Within r2SCAN+rVV10, H-passivated Si(110) slab, one H per top Si atom, with 3.2 HF per square nanometre adsorbed on it (cell area 1.25 nm²) (remark: a rebuilt layer, which a real surface needn't reach) is found to have a mean QTAIM (Bader) atomic charge of added F bonded to 1 Si of -0.87 e and a mean F-Si bond length for added fluorine bonded to 1 Si of 1.590 Å. F-bearing a-HfO₂ + 3.3 HF(ads)/nm² in a rearranged geometry (cell area 1.20 nm²) was studied in r2SCAN+rVV10 (remark: a rebuilt layer, which a real surface needn't reach; one patch of a glass that a learned potential made), where its average net charge from Bader analysis per added F atom coordinated by 2 Hf and located over 0.6 Å lower than at least one of them equals -0.77 e and its d_avg(F–Hf) for introduced F bound to 2 Hf (the highest of them more than 0.6 Å above that F) equals 2.159 Å. a rearranged form of fluorinated rutile TiO2(110), with terminal F and bridging F, after adsorbing 5.2 HF per nm² (1.15 nm² cell) was studied in r2SCAN+rVV10 (remark: a rebuilt layer, which a real surface needn't reach; sensitive to the slab's thickness), where its mean QTAIM (Bader) atomic charge of added H bonded to 1 O equals 0.65 e and its mean H-O bond length for added hydrogen bonded to 1 O equals 0.973 Å. Within r2SCAN+rVV10, a restructured amorphous Al₂O₃ surface bearing OH groups following uptake of 0.9 HCl per nm² (cell area 1.11 nm²) (remark: a rebuilt layer, which a real surface needn't reach; one patch of a glass that a learned potential made) is found to have a mean QTAIM (Bader) atomic charge of added H bonded to 1 O of 0.60 e and a mean H-O bond length for added hydrogen bonded to 1 O of 0.967 Å. Within r2SCAN+rVV10, initially bare cubic TaN(100), after replacing 10.4 N per nm² by O (cell area 0.77 nm²) (remark: a rebuilt layer, which a real surface needn't reach; the starting surface has a lower form) is found to have a mean QTAIM (Bader) atomic charge of added O bonded to 3 Ta of -1.26 e and a mean O-Ta bond length for added oxygen bonded to 3 Ta of 2.084 Å. Within r2SCAN+rVV10, the HCl/wz-ZnO(101̄0) adsorption system (4.5 molecules nm⁻², initially bare surface) (cell area 1.34 nm²) is found to have a mean QTAIM (Bader) atomic charge of added H bonded to 1 O of 0.61 e and a mean H-O bond length for added hydrogen bonded to 1 O of 0.977 Å. initially clean Al(110) after adsorption of 17.8 H atoms per nm² (cell area 0.90 nm²) was studied in r2SCAN+rVV10 (remark: a rebuilt layer, which a real surface needn't reach), where its mean QTAIM (Bader) atomic charge of added H bonded to 2 Al equals -0.83 e and its mean H-Al bond length for added hydrogen bonded to 2 Al equals 1.770 Å. the clean RuAl(110) surface after uptake of 4.0 Br atoms/nm² (cell area 1.00 nm²) was studied in r2SCAN+rVV10 (remark: r2SCAN+rVV10's magnetism here may be an artefact), where its mean Bader charge (added Br bonded to 1 Al and 2 Ru) equals -0.54 e, its mean Br-Ru bond length (added Br bonded to 1 Al and 2 Ru) equals 2.613 Å and its mean Br-Al bond length (added Br bonded to 1 Al and 2 Ru) equals 2.600 Å. In₂O₃(111) (bixbyite phase, hydroxylated, 3.4 μ-OH/nm²) + 4.5 adsorbed HCl/nm² (cell area 1.78 nm²) was studied in r2SCAN+rVV10 (remark: a rebuilt layer, which a real surface needn't reach), where its mean QTAIM (Bader) atomic charge of added H bonded to 1 O equals 0.62 e and its mean H-O bond length for added hydrogen bonded to 1 O equals 0.975 Å. AlN(10-10), with one OH on each top Al and one H on each top N, after adsorbing 1.1 HF per nm² (cell area 0.93 nm²) was studied in r2SCAN+rVV10 (remark: a rebuilt layer, which a real surface needn't reach; the starting surface has a lower form), where its mean QTAIM (Bader) atomic charge of added H bonded to 1 N equals 0.36 e and its mean H-N bond length for added hydrogen bonded to 1 N equals 1.013 Å. the surface formed by adsorbing 1.6 HF per nm² on fluorinated rutile SnO₂(110) with terminal and bridging F coverages of 4.7 and 4.7 nm⁻², respectively (cell area 1.29 nm²) was studied in r2SCAN+rVV10 (remark: sensitive to the slab's thickness), where its mean QTAIM (Bader) atomic charge of added F bonded to 1 H equals -0.76 e and its mean F-H bond length for added fluorine bonded to 1 H equals 0.940 Å. Within r2SCAN+rVV10, a rearranged form of amorphous Si3N4 with F and NH, after replacing 5.2 N per nm² by 3 F each (cell area 1.16 nm²) (remark: a rebuilt layer, which a real surface needn't reach; one patch of a glass that a learned potential made) is found to have a mean QTAIM (Bader) atomic charge of added F bonded to 1 Si of -0.86 e and a mean F-Si bond length for added fluorine bonded to 1 Si of 1.575 Å. Within r2SCAN+rVV10, the (0001) face of low quartz (SiO₂), initially adsorbate-free and closed by Si–O–Si linkages, with HBr adsorbed to an areal density of 4.9 nm⁻² (cell area 1.44 nm²) (remark: a rebuilt layer, which a real surface needn't reach) is found to have a mean QTAIM (Bader) atomic charge of added Br bonded to 1 Si of -0.72 e and a mean Br-Si bond length for added bromine bonded to 1 Si of 2.233 Å. a GaAs(110) slab with 6.7 HF per nm² adsorbed on its originally bare surface (cell area 1.35 nm²) was studied in r2SCAN+rVV10, where its mean QTAIM (Bader) atomic charge of added F bonded to 1 Ga equals -0.75 e and its mean F-Ga bond length for added fluorine bonded to 1 Ga equals 1.786 Å. initially clean Ag(100) after adsorption of 3.0 Br atoms per nm² (cell area 1.33 nm²) was studied in r2SCAN+rVV10, where its mean QTAIM (Bader) atomic charge of added Br bonded to 4 Ag equals -0.47 e and its mean Br-Ag bond length for added bromine bonded to 4 Ag equals 2.828 Å. initially bare Ge(100), with buckled dimers (p(2×2)), after adsorbing 3.1 HCl per nm² (1.28 nm² cell) was studied in r2SCAN+rVV10, where its mean QTAIM (Bader) atomic charge of added Cl bonded to 1 Ge equals -0.55 e and its mean Cl-Ge bond length for added chlorine bonded to 1 Ge equals 2.177 Å. initially clean amorphous InGaZnO₄ after adsorption of 0.9 HCl/nm² (cell area 1.16 nm²) was studied in r2SCAN+rVV10 (remark: one patch of a glass that a learned potential made), where its mean QTAIM (Bader) atomic charge of added H bonded to 1 O equals 0.62 e and its mean H-O bond length for added hydrogen bonded to 1 O equals 0.982 Å. Si₀.₅Ge₀.₅(100)-2×1 with one H per dimer atom, post-replacement of 0.8 H/nm² with I (cell area 1.23 nm²) was studied in r2SCAN+rVV10 (remark: one random arrangement of the alloy), where its mean QTAIM (Bader) atomic charge of added I bonded to 1 Ge equals -0.37 e and its mean I-Ge bond length for added iodine bonded to 1 Ge equals 2.557 Å. Within r2SCAN+rVV10, Br-substituted hydroxylated β-Ga₂O₃(010) (5.8 OH/nm² replaced, out of 5.8 terminal and 5.8 bridging OH/nm²) (cell area 1.37 nm²) is found to have a mean QTAIM (Bader) atomic charge of added Br bonded to 1 Ga of -0.56 e and a mean Br-Ga bond length for added bromine bonded to 1 Ga of 2.392 Å. Within r2SCAN+rVV10, initially clean Pd(110) after adsorption of 14.0 Cl atoms per nm² (cell area 0.86 nm²) (remark: a rebuilt layer, which a real surface needn't reach; its electronic state is in doubt; r2SCAN+rVV10's magnetism here may be an artefact) is found to have an average net charge from Bader analysis per added Cl atom coordinated by 2 Pd and located over 0.6 Å lower than at least one of them of -0.39 e and a d_avg(Cl–Pd) for introduced Cl bound to 2 Pd (the highest of them more than 0.6 Å above that Cl) of 2.346 Å. Within r2SCAN+rVV10, OH/4H-SiC(0001) (one adsorbate on each top Si) after OH → Cl substitution at 3.1 nm⁻² (cell area 0.98 nm²) (remark: on the hexagonally stacked one of this polytype's two terraces; the starting surface has a lower form) is found to have a mean QTAIM (Bader) atomic charge of added Cl bonded to 1 Si of -0.77 e and a mean Cl-Si bond length for added chlorine bonded to 1 Si of 2.076 Å. Within r2SCAN+rVV10, the clean NiAl(110) surface after uptake of 1.1 Br atoms/nm² (cell area 0.92 nm²) is found to have a mean Bader charge (added Br bonded to 1 Al and 2 Ni) of -0.62 e, a mean Br-Ni bond length (added Br bonded to 1 Al and 2 Ni) of 2.539 Å and a mean Br-Al bond length (added Br bonded to 1 Al and 2 Ni) of 2.538 Å. initially clean Ru(0001) after adsorption of 1.3 S atoms per nm² (cell area 0.76 nm²) was studied in r2SCAN+rVV10, where its mean Bader charge (added S bonded to 3 Ru, in an hcp hollow) equals -0.51 e and its mean S-Ru bond length (added S bonded to 3 Ru, in an hcp hollow) equals 2.296 Å. OH-covered m-ZrO₂(1̄11) with 4.5 nm⁻² bridge-bonded OH, after one-for-one Cl-for-OH exchange of 1.5 OH nm⁻² (cell area 1.33 nm²) was studied in r2SCAN+rVV10, where its mean QTAIM (Bader) atomic charge of added Cl bonded to 1 Zr equals -0.74 e and its mean Cl-Zr bond length for added chlorine bonded to 1 Zr equals 2.599 Å.